Computed values

With DFT (PBEsol), we obtain for GaAl3N2P2 in Cmm2 a transverse speed of sound in a polycrystal of 4.278 km/s and an elastic Debye temperature of 576.7 K.

With PET-MAD-S 1.6 (machine-learned potential), we obtain for Au₄Ca₄BiSb₃ in P-43m, No. 215 a transverse speed of sound in a polycrystal of 1.939 km/s and an elastic Debye temperature of 216.3 K.

With SevenNet-0 (machine-learned potential), we obtain for SrYScTe₄ in P2/m, No. 10 a transverse speed of sound in a polycrystal of 1.775 km/s and an elastic Debye temperature of 177.2 K.

With DFT (PBEsol), we obtain for Mg₂CdZn₂Te₅ in Imm2, No. 44 a transverse speed of sound in a polycrystal of 1.778 km/s and an elastic Debye temperature of 188.5 K.

Calculations on Ta₃Ti₂CN₄ in P3m1, No. 156 with DFT (PBEsol) yield a transverse speed of sound in a polycrystal of 4.062 km/s and an elastic Debye temperature of 615.4 K.

With DFT (r2SCAN), we obtain for FeRuB2 in Imm2 a transverse speed of sound in a polycrystal of 4.428 km/s and an elastic Debye temperature of 696.6 K.

Calculations on TaV3Rh4 in I4/mmm with PET-OMat-S (machine-learned potential) yield a transverse speed of sound in a polycrystal of 2.891 km/s and an elastic Debye temperature of 396.6 K.

Calculations on ordered Sn₀.₅Ge₀.₂₅Si₀.₂₅ in C2, No. 5 with DFT (PBEsol) yield a transverse speed of sound in a polycrystal of 2.612 km/s and an elastic Debye temperature of 286.1 K.